Computed values

| formula | symmetry | case | method | remark | result |
|---|---|---|---|---|---|
| MoAgNi2 | Pmm2 | - | revTPSS | - | mean density of states in a window of roughly ±0.2 eV centred on E_F 1.077 states/eV per atom; mean magnitude of the group velocity on the Fermi surface 2.456 10⁵ m/s |
| TiFeCoSi | F-43m | - | r²SCAN+SOC | - | mean density of states in a window of roughly ±0.2 eV centred on E_F 0.405 states/eV per atom; highest spin magnetic moment among all atomic sites 0.750 Bohr magnetons; maximum on-site orbital magnetic moment (absolute value) 0.010 Bohr magnetons |
| PtCu3 | Cmmm | - | DFT (PBEsol) | - | mean density of states in a window of roughly ±0.2 eV centred on E_F 0.356 states/eV per atom; mean magnitude of the group velocity on the Fermi surface 6.608 10⁵ m/s; direction-averaged ω_p 6.286 eV; product of resistivity and electron mean free path, averaged over directions 9.648 10⁻¹⁶ Ω m² |
| ZnV2Ga4 | I4/mmm | in the unit cell of MgV2Ga4 | PBEsol+SOC | - | mean density of states in a window of roughly ±0.2 eV centred on E_F 0.488 states/eV per atom |
| CrIr | Pmma | - | DFT (r2SCAN) | - | mean density of states in a window of roughly ±0.2 eV centred on E_F 0.843 states/eV per atom; mean magnitude of the group velocity on the Fermi surface 3.970 10⁵ m/s |
| HgGeSb2 | R-3m | on the lattice of InGeSb2 | optB88-vdW | - | mean density of states in a window of roughly ±0.2 eV centred on E_F 0.582 states/eV per atom; mean magnitude of the group velocity on the Fermi surface 9.036 10⁵ m/s |
| TiZn5Sb | P4/mmm | - | WC | - | mean density of states in a window of roughly ±0.2 eV centred on E_F 0.546 states/eV per atom |
| WVS3Se | P3m1 | +1% biaxial strain in the (0001) plane | rVV10 | - | mean density of states in a window of roughly ±0.2 eV centred on E_F 0.340 states/eV per atom; degree of spin polarisation around E_F -66.25 %; highest spin magnetic moment among all atomic sites 0.783 Bohr magnetons; strain energy per atom 2.690 meV per atom; average in-plane normal stress (+ tensile, − compressive) 2.203 GPa |
| ZrMo3C4 | I4/mmm | in the unit cell of ZrTa3C4 | DFT (PBEsol) | - | mean density of states in a window of roughly ±0.2 eV centred on E_F 0.592 states/eV per atom |
| In5Sn | C2/m | - | DFT (r2SCAN) | - | mean density of states in a window of roughly ±0.2 eV centred on E_F 0.426 states/eV per atom; G_VRH 6.95 GPa; isotropic Young's modulus in the Voigt–Reuss–Hill (VRH) scheme 19.71 GPa; direction-averaged ω_p 9.402 eV; product of resistivity and electron mean free path, averaged over directions 8.294 10⁻¹⁶ Ω m²; Poisson's ratio (Hill) 0.419 |
| LaIrGa3 | I4mm | in the unit cell of LaNiGa3 | SOGGA | - | mean density of states in a window of roughly ±0.2 eV centred on E_F 0.538 states/eV per atom |
| TiPdCuAu | I-4m2 | - | DFT (r2SCAN) | - | mean density of states in a window of roughly ±0.2 eV centred on E_F 0.529 states/eV per atom; mean magnitude of the group velocity on the Fermi surface 3.421 10⁵ m/s; degree of spin polarisation around E_F 41.84 %; highest spin magnetic moment among all atomic sites 0.475 Bohr magnetons; direction-averaged ω_p 4.009 eV; ab-plane unscreened plasma frequency 4.589 eV |
| ordered Hf3Te0.5Se1.5 | Amm2 | +0.5% (001) biaxial strain | rVV10 | - | mean density of states in a window of roughly ±0.2 eV centred on E_F 0.388 states/eV per atom; strain energy per atom 0.827 meV per atom; average in-plane normal stress (+ tensile, − compressive) 1.099 GPa |
| orthorhombic platinum silicide | Pnma | - | hybrid DFT (HSE06) | - | mean density of states in a window of roughly ±0.2 eV centred on E_F 0.178 states/eV per atom |
| Hf2Mn3Ga | R-3m | - | DFT (LDA) | - | mean density of states in a window of roughly ±0.2 eV centred on E_F 1.003 states/eV per atom |
| SrIr2In2 | I4/mmm | - | r²SCAN+SOC | - | mean density of states in a window of roughly ±0.2 eV centred on E_F 0.432 states/eV per atom |
| WAu5 | Cmmm | - | hybrid DFT (HSE06) | - | mean density of states in a window of roughly ±0.2 eV centred on E_F 0.428 states/eV per atom; G_VRH 41.50 GPa; isotropic Young's modulus in the Voigt–Reuss–Hill (VRH) scheme 115.5 GPa; Poisson's ratio (Hill) 0.391; aggregate compressional wave velocity V_P 3.508 km/s; polycrystalline transverse sound velocity 1.484 km/s |
| ZrTaRu2 | P4/mmm | - | TM | - | mean density of states in a window of roughly ±0.2 eV centred on E_F 0.810 states/eV per atom; mean magnitude of the group velocity on the Fermi surface 3.766 10⁵ m/s |
| LaYSiSe | R3m | - | hybrid DFT (HSE06) | - | mean density of states in a window of roughly ±0.2 eV centred on E_F 0.150 states/eV per atom |
| MnPt5 | Cmmm | +2% (010) biaxial strain | SCAN+rVV10 | - | mean density of states in a window of roughly ±0.2 eV centred on E_F 0.792 states/eV per atom; degree of spin polarisation around E_F 20.20 %; highest spin magnetic moment among all atomic sites 4.111 Bohr magnetons |
| Ta2W3Ti4 | P-3m1 | - | LAK | doubtful | mean density of states in a window of roughly ±0.2 eV centred on E_F 1.485 states/eV per atom |
| Pt3Ag2Cu | P-3m1 | - | DFT (LDA) | - | mean density of states in a window of roughly ±0.2 eV centred on E_F 0.404 states/eV per atom |
| MgCu3In2 | P-3m1 | - | DFT (r2SCAN) | - | mean density of states in a window of roughly ±0.2 eV centred on E_F 0.261 states/eV per atom; direction-averaged ω_p 7.087 eV; ab-plane unscreened plasma frequency 7.119 eV; Drude plasma frequency for light polarized along c 7.023 eV; product of resistivity and electron mean free path, averaged over directions 11.49 10⁻¹⁶ Ω m²; in-plane ρλ product 11.62 10⁻¹⁶ Ω m² |
| TaCoAl5 | P4/mmm | - | DFT (r2SCAN) | - | mean density of states in a window of roughly ±0.2 eV centred on E_F 0.441 states/eV per atom |